Within HSE06, TlCrF6 in R-3 is found to have a calculated widest gap near the Fermi level of 3.691 eV, a calculated gap between filled and empty levels of 3.691 eV and a largest spin moment on one atom of 2.857 μB. Within rev-vdW-DF2, Br substituting for Te in Mo2Se3Te in P-6m2 (1 of 6 replaced) is found to have a substitution energy of 0.01 eV. The (100) surface of FeCo2Pt in I-4m2 (7.2 Å film) was studied in r2SCAN, where its mean distance to the nearest neighbour equals 2.523 Å, its distance between the film's outermost nuclei equals 5.556 Å and its shortest distance between two atoms equals 2.488 Å. Within r²SCAN+rVV10, Sb2STe2 in R-3m (remark: doubtful: the gap is so narrow that the bands may be inverted) is found to have a mean electron effective mass of 0.08 electron masses. Within HSE06, Sn substituting for Ge in GeSi4 in I41/amd (1 in 10) (remark: doubtful: it includes the strain energy of another functional's geometry) is found to have a substitution energy of 0.57 eV. Within BEEF-vdW, Ag substituting for Hg in HgZn2S3 in P21 (1 of 4 replaced) (remark: doubtful: it includes the strain energy of another functional's geometry) is found to have a substitution energy of 0.50 eV. Within PBEsol, Ti2HgBr4 in C2/m is found to have a volume of 27.9 Å³ per atom. Within MACE-MPA-0 (machine-learned potential), HfZrMn3Ge4 in Fmm2 is found to have a formation energy of -0.38 eV per atom. Within HSE06, a neutral Ca-on-Ir antisite in Ca2TiIr3 in P63/mmc (36-atom cell) is found to have a density of states within about 0.4 eV of the Fermi level of 0.444 states/eV per atom. Within BEEF-vdW, the (010) surface of HfW2TiO8 in Imm2 (10.2 Å film) is found to have a work function of 4.16 eV. a Pt5P2(001) slab in C2/c (slab thickness = 3.7 Å) was studied in PBEsol (remark: doubtful), where its density of states within about 0.2 eV of the Fermi level equals 0.534 states/eV per atom. Within HSE06, Zn substituting for Co in BaCo2Ge2 in I4/mmm (10% Zn substitution) is found to have a density of states within about 0.4 eV of the Fermi level of 0.293 states/eV per atom.